Computed values

r2SCAN gives Ir2Al3 (space group No. 164) an a of 4.178 angstrom and a c-axis lattice parameter of 5.122 angstrom. PBEsol gives the Zn_Ga defect in Ga2Se5 (space group No. 87) (1 in 8) a substitution energy of 0.97 eV. PET-OMAD-S (machine-learned potential) predicts that Hg3TeSe2 (space group No. 36) has a formation energy from the elements of -0.17 eV atom⁻¹. r2SCAN-L predicts that the Ga_i^× defect in Zr5Ga2Sb (space group No. 69) (32-atom cell) has a mean density of states in a window of roughly ±0.4 eV centred on E_F of 0.967 states/eV per atom. r2SCAN predicts that the (101) surface of Ti4FeRh (space group P4/mmm) (8.6 Å film) has an average nearest-neighbor distance of 2.488 angstrom, a film thickness (nucleus to nucleus) of 7.553 angstrom and a closest atom–atom distance of 2.279 angstrom. OFR2 gives the Bi_Sn defect in Ba2Ir2SnSi (space group No. 99) (1 in 4) (remark: doubtful: it includes the strain energy of another functional's geometry) a substitution energy of 0.35 eV. PBEsol predicts that the (110) surface of V3Mo (space group Cmcm) (9.8 Å film) has a surface energy per unit area of 3.10 J/m^2. HSE12 gives the WMo2Co2 (1 1 0) surface (space group No. 107) (4.4 Å film) a mean density of states in a window of roughly ±0.2 eV centred on E_F of 0.392 states/eV per atom, a spin polarization near the Fermi level of -4.42 % and a largest local magnetic moment (spin contribution) of 1.915 μB.